Simulation summary

formula & space group & case & method & remark & resistivity of a 5 nm wide square wire at 295 K [μΩ-cm] & resistivity of a 10 nm wide square wire at 295 K [μΩ-cm] & resistivity of a 20 nm wide square wire at 295 K [μΩ-cm] \\
\hline
CaNi2Ge2 & I4/mmm & (001) top surface, current along [100], single crystal with fully diffuse surfaces & r2SCAN + a Boltzmann size-effect model & not checked against measurements; its bulk resistivity comes from a calculation that missed its lab check & 36.9 & 28.1 & 23.6 \\